Calculations on adsorbed CHC on Mo(110) with rev-vdW-DF2 yield a shortest bond from adsorbate C to surface Mo of 2.02 Å, a C-C bond length within the adsorbate of 1.40 Å and a C-H bond length within the adsorbate of 1.10 Å.